Calculated properties

wurtzite GaAs
functional: r2SCAN
computed bandgap energy: 0.86 eV
expt.: GaAs (F-43m): band gap = 1.35 eV (direct)